Crystal; Space group; System; Method; Result
CaGeF6; Fm-3m; -; r2SCAN; average volume per atom 16.5 Å3/atom
rock salt RbBr; Fm-3m, cubic; -; phonons at Γ and the response to a field (r2SCAN); "static relative permittivity supplied to AMSET 4.8; effective polar phonon energy 15 meV"
NiTeO3; Pnma, orthorhombic; -; Meep, on r2SCAN+U with the gap of HSE06; "extinction ratio of the wire-grid polariser at a wavelength of 248 nm 9.6 dB; transmittance of the wire-grid polariser at a wavelength of 248 nm 69 %"
CuHg2GaS4 (copper mercury gallium sulfide); I-4, tetragonal; -; r2SCAN; "r2SCAN BTE mean free path Λ50 at 50% thermal conductivity accumulation at 300 K 25.0 nm; 4-phonon to total scattering rate ratio for heat-carrying modes (phonon BTE, r2SCAN, 300 K) 37.3 %"
ZrSnTe4; Cmc21; -; Boltzmann equation in r2SCAN+rVV10; "wave-like tunneling fraction of the lattice thermal conductivity at 300 K from the Boltzmann transport equation with r2SCAN 1.91 %; max-to-min anisotropy ratio of the phonon thermal conductivity at 300 K from r²SCAN BTE calculations 7.20; κ_lat along the lowest-conductivity axis (T = 300 K, BTE, r²SCAN) 0.83 W m-1 K-1; mean ratio of phonon line width to phonon frequency at 300 K (DFT-BTE, r2SCAN) 1.71 %"
Pd4Cu; I4/mmm; start: r²SCAN; G₀W₀@r2SCAN; "G0W0 quasiparticle lifetime of electrons 2 eV above the Fermi level 7.9 fs; hot-electron inelastic mean free path at 2 eV calculated with G0W0 9.2 nm; quasihole lifetime at 2 eV from one-shot GW 1.7 fs; G0W0 hole inelastic mean free path at 2 eV 0.5 nm; hot-electron inelastic mean free path at 5 eV calculated with G0W0 2.9 nm"
FeCo6Al5; Cmmm; -; r2SCAN; "mass per unit volume 6.60 g/cm^3; energy relative to competing phases 31 meV atom⁻¹; cohesive energy of the solid 4.71 eV/atom; density of states at the Fermi level 0.31 per eV per atom"
Ti6CSe2; C2/m, monoclinic; (310) facet; r2SCAN; E_vac − EF 3.82 eV